{"formula": "amorphous InGaZnO4 (cooled at 270 K/ps)", "case": "O atom (of those within 4 Å) whose 1s level changes most at an O vacancy (charge 0)", "xc": "LAK on r2SCAN geometries", "remark": "such values missed their lab check; a learned potential made the glass; some sites may ionize in a larger cell; some sites aren't minima in HSE06; some sites include a lasting rearrangement of the glass", "¹⁷O NMR quadrupolar coupling magnitude abs(C_Q), averaged over 32 sites [MHz]": 3.41, "lower end of the range of ¹⁷O C_Q magnitudes across 32 sites [MHz]": 1.22, "max abs(C_Q) of ¹⁷O over 32 sites [MHz]": 5.72, "¹⁷O C_Q magnitude std. dev. (1σ, 32 sites) [MHz]": 1.26, "mean absolute nuclear quadrupole coupling constant C_Q of oxygen-17 across the 3 sites bonded to 2 gallium and 1 zinc neighbours [MHz]": 4.13, "size of the quadrupole coupling C_Q of ¹⁷O (mean over the 3 sites where it's bonded to 2 In, 1 Ga and 1 Zn) [MHz]": 2.35}
{"formula": "amorphous mixed oxide of indium, gallium and zinc in the atomic proportions 10:1:1", "case": "O atom (of those within 4 Å) whose 1s level changes most at interstitial H (charge -1)", "xc": "r2SCAN", "remark": "such values missed their lab check; a learned potential made the glass; some sites include a lasting rearrangement of the glass; most sites probably have a lower form", "size of the quadrupole coupling C_Q of ¹⁷O (mean over the 3 sites where it's bonded to 4 In) [MHz]": 1.82}
{"formula": "amorphous mixed oxide of indium, gallium and zinc in the atomic proportions 4:1:1", "case": "O atom (of those within 4 Å) whose 1s level changes most at an O vacancy holding two H (charge 0)", "xc": "LAK on r2SCAN geometries", "remark": "such values missed their lab check; a learned potential made the glass; some sites include a lasting rearrangement of the glass", "¹⁷O NMR quadrupolar coupling magnitude abs(C_Q), averaged over 4 sites [MHz]": 3.46, "lower end of the range of ¹⁷O C_Q magnitudes across 4 sites [MHz]": 2.48, "max abs(C_Q) of ¹⁷O over 4 sites [MHz]": 4.02, "¹⁷O C_Q magnitude std. dev. (1σ, 4 sites) [MHz]": 0.73}
{"formula": "amorphous In-Ga-Zn oxide (In:Ga:Zn = 1:2:1)", "case": "hydroxyl's O at an O vacancy holding two H (charge +2)", "xc": "LAK on r2SCAN geometries", "remark": "such values missed their lab check; a learned potential made the glass; some sites include a lasting rearrangement of the glass", "¹⁷O NMR quadrupolar coupling magnitude abs(C_Q), averaged over 4 sites [MHz]": 6.15, "lower end of the range of ¹⁷O C_Q magnitudes across 4 sites [MHz]": 5.32, "max abs(C_Q) of ¹⁷O over 4 sites [MHz]": 7.13, "¹⁷O C_Q magnitude std. dev. (1σ, 4 sites) [MHz]": 0.78}